Crystal	Case	Theory	Remark	Quadrupole coupling C_Q of ¹⁷O [MHz]
a-InGaZnO4 cooled at a rate of 3 × 10¹² K/s	O atom (bonded to 2 In, 1 Ga and 1 Zn; to 1 In, 1 Ga and 1 Zn without the defect; 2.85 Å from the defect) at interstitial H (charge -1; as H on metal; nearest metals Zn at 1.6 Å, Zn at 1.8 Å, Ga at 3.0 Å, Zn at 3.4 Å and Zn at 3.4 Å)	HSE06 on r²SCAN geometries	such values missed their lab check; a learned potential made the glass; usually not the lowest form at this charge; includes a lasting rearrangement of the glass	2.50